DFT results

| formula | symmetry | functional | remark | mixing energy relative to AgTaS3 and AgTaSe3 in the Cmcm structure [meV atom⁻¹] |
|---|---|---|---|---|
| Ag2Ta2Se5S | Cm | MS-PBEl | doubtful: it includes the strain energy of another functional's geometry | 4.923 |